vacancy–hydrogen complex with two H in one V_O in low-density amorphous InGaZnO4 (4.75 g/cm³), 8 sites able to capture electrons sampled, EF − E_CBM = 0
functional: HISS
remark: a learned potential made the glass; not checked against measurements
share of sites whose stable charge is 0: 75 %
share of sites whose stable charge is +2: 25 %